We ran r²SCAN+rVV10 on PaOSI (space group No. 160) and found that its electron mass (in the ab plane) is 6.8 m_e and its electron mass (along c) is 9.5 m_e.
When CsRbPaBr6 (space group No. 163) is calculated with r²SCAN+rVV10, the electron mass (along c) is 42 m_e.
We ran r²SCAN+rVV10 on C16H17N3O4 (space group P-1) and found that its electron mass (at 9° from b) is 3.2 m_e and its electron mass (at 10° from the normal to the bc plane) is 36 m_e.
We ran DFT-r2SCAN on Fr3(HSeO4)(SeO4) (space group No. 8) and found that its electron mass (at 20° from [101]) is 0.46 m_e, its electron mass (at 4° from [10−1]) is 0.50 m_e and its electron mass (along b) is 0.53 m_e.
When C8H6Cd2I4N4 (space group P21/c) is calculated with r²SCAN+rVV10, the electron mass (at 15° from a) is 5.3 m_e, the electron mass (at 15° from the normal to the ab plane) is 12 m_e and the electron mass (along b) is 20 m_e.
When NaCa2ScBr8 (space group No. 10) is calculated with r²SCAN+rVV10, the electron mass (at 16° from [10−1]) is 7.6 m_e, the electron mass (at 19° from [101]) is 9.2 m_e and the electron mass (along b) is 40 m_e.
We ran r²SCAN+U on CaV2O4 (space group No. 11) and found that its electron mass (at 5° from c) is 2.4 m_e and its electron mass (at 5° from the normal to the bc plane) is 24 m_e.
We ran DFT-r2SCAN on Pr3ReO8 (space group No. 14) and found that its electron mass (at 26° from [101]) is 1.8 m_e, its electron mass (along b) is 2.7 m_e and its electron mass (at 13° from [10−1]) is 21 m_e.
We ran DFT-r2SCAN on SnB12H12 (space group No. 15) and found that its electron mass (at 12° from c) is 0.56 m_e, its electron mass (at 12° from the normal to the bc plane) is 4.3 m_e and its electron mass (along b) is 11 m_e.
We ran r²SCAN+U on Co2P3O10 (space group No. 11) and found that its electron mass (along b) is 1.7 m_e and its electron mass (at 2° from a) is 20 m_e.
We ran DFT-r2SCAN on Ce(IO3)2F2 (space group No. 33) and found that its electron mass (along a) is 27 m_e.
When HfO2 (space group No. 61) is calculated with DFT-r2SCAN, the electron mass (along c) is 1.1 m_e, the electron mass (along a) is 1.7 m_e and the electron mass (along b) is 2.6 m_e.
We ran DFT-r2SCAN on Ag3SbBr2F6 (space group No. 12) and found that its electron mass (at 20° from [101]) is 0.39 m_e, its electron mass (along b) is 0.44 m_e and its electron mass (at 32° from [10−1]) is 0.56 m_e.
We ran DFT-r2SCAN on CeNpO2Te (space group No. 107) and found that its electron mass (in the ab plane) is 2.5 m_e and its electron mass (along c) is 18 m_e.
When Mg5CdO6 (space group No. 12) is calculated with DFT-r2SCAN, the electron mass (at 23° from the normal to the bc plane) is 0.35 m_e, the electron mass (along b) is 0.35 m_e and the electron mass (at 23° from c) is 0.35 m_e.
When ordered FeTe0.75Se0.25 (space group No. 35) is calculated with r²SCAN+rVV10, the electron mass (along a) is 1.7 m_e, the electron mass (along b) is 2.8 m_e and the electron mass (along c) is 3.9 m_e.
When SmErS2Br2 (space group No. 25) is calculated with r²SCAN+rVV10, the electron mass (along a) is 0.59 m_e, the electron mass (along c) is 0.94 m_e and the electron mass (along b) is 1.6 m_e.
We ran DFT-r2SCAN on AuCrS2 (space group No. 160) and found that its electron mass (in the ab plane) is 0.76 m_e and its electron mass (along c) is 0.61 m_e.
We ran DFT-r2SCAN on Ba2TaN3 (space group C2/c) and found that its electron mass (at 9° from a) is 0.70 m_e, its electron mass (at 9° from the normal to the ab plane) is 0.99 m_e and its electron mass (along b) is 1.2 m_e.
We ran DFT-r2SCAN on ScAsO4 (space group No. 63) and found that its electron mass (along a) is 0.62 m_e, its electron mass (along c) is 1.0 m_e and its electron mass (along b) is 1.1 m_e.
We ran r²SCAN+U on CoCrO4 (space group Cmcm) and found that its electron mass (along b) is 1.8 m_e, its electron mass (along c) is 3.0 m_e and its electron mass (along a) is 8.7 m_e.
We ran r²SCAN+rVV10 on C11H16Cl2N2OPd (space group No. 5) and found that its electron mass (at 3° from c) is 2.6 m_e, its electron mass (along b) is 4.9 m_e and its electron mass (at 3° from the normal to the bc plane) is 37 m_e.
When KBaPO4 (space group No. 62) is calculated with DFT-r2SCAN, the electron mass (along b) is 0.46 m_e, the electron mass (along c) is 0.49 m_e and the electron mass (along a) is 0.56 m_e.
We ran DFT-r2SCAN on CoSbP (space group No. 61) and found that its electron mass (along a) is 0.71 m_e, its electron mass (along b) is 0.82 m_e and its electron mass (along c) is 3.6 m_e.
We ran DFT-r2SCAN on SrGe2O5 (space group No. 64) and found that its electron mass (along b) is 0.27 m_e, its electron mass (along a) is 0.29 m_e and its electron mass (along c) is 0.43 m_e.
We ran DFT-r2SCAN on LiBi(CO3)2 (space group No. 148) and found that its electron mass (in the ab plane) is 1.1 m_e and its electron mass (along c) is 6.2 m_e.
When Li2CrCl4 (space group No. 15) is calculated with r²SCAN+U, the electron mass (along a) is 1.7 m_e, the electron mass (along b) is 1.7 m_e and the electron mass (normal to the ab plane) is 43 m_e.
When CsLiTlBr3 (space group No. 11) is calculated with r²SCAN+rVV10, the electron mass (at 5° from the normal to the bc plane) is 0.66 m_e, the electron mass (along b) is 0.79 m_e and the electron mass (at 5° from c) is 2.0 m_e.
We ran DFT-r2SCAN on Li2ZrWN4 (space group Pmn21) and found that its electron mass (along c) is 0.75 m_e, its electron mass (along a) is 1.1 m_e and its electron mass (along b) is 3.3 m_e.
When Cd3(C4O4)2(OH)2 (space group C2/m) is calculated with r²SCAN+rVV10, the electron mass (along b) is 0.55 m_e, the electron mass (at 6° from [10−1]) is 0.58 m_e and the electron mass (at 5° from [101]) is 0.67 m_e.
We ran r²SCAN+U on NaLiMnCl6 (space group No. 149) and found that its electron mass (in the ab plane) is 6.4 m_e and its electron mass (along c) is 2.6 m_e.
We ran r²SCAN+rVV10 on P4N4Br8 (space group No. 86) and found that its electron mass (in the ab plane) is 1.2 m_e and its electron mass (along c) is 1.3 m_e.